Calculated properties

| Compound | System | Method | Remark | Result |
|---|---|---|---|---|
| (100) surface of silicon, initially bare with p(2×2) buckled dimers, after addition of 13.5 fluorine atoms per square nanometer | one impact of a neutral 25 eV Kr atom, incident along the normal, on a line that passes 0.72 Å from F 1.0 Å above the top and 1.81 Å from Si 0.2 Å below the top, slab at 0 K | r2SCAN | not checked against measurements; a longer run might end differently; one trajectory, not a mean | lasting energy change (of the relaxed slab and whatever left it, at rest, over the untouched slab and the free projectile) 1.71 eV |
| β-Si3N4(0001) with 6.0 NH2 and 6.0 NH per nm², after adding 2.7 HCl per nm² | one impact of a neutral 50 eV Ar atom, incident along the normal, on a line that passes 1.67 Å from Cl 1.9 Å above the top and 1.51 Å from H 0.5 Å above the top, slab at 0 K | RPBE on r²SCAN geometries | not checked against measurements; a longer run might end differently; one trajectory, not a mean | lasting energy change (of the relaxed slab holding the Ar and whatever left it, at rest, over the untouched slab and the free projectile) 12.05 eV |
| hydroxylated monoclinic HfO2(-111), with 2.3 terminal OH and 2.3 bridging OH per nm², after 3.1 exchanges per nm² of OH for Cl | one impact of a neutral 50 eV Ar atom, incident along the normal, aimed at a point 0.1 Å from the highest Hf atom, on a line that passes 1.87 Å from O at the top and 0.10 Å from Hf 1.0 Å below the top, slab at 0 K | RPBE on r²SCAN geometries | not checked against measurements; the pseudopotentials make the closest collision's repulsion too high; one trajectory, not a mean; too near zero to tell its sign | lasting energy change (of the relaxed slab and whatever left it, at rest, over the untouched slab and the free projectile) 0.12 eV |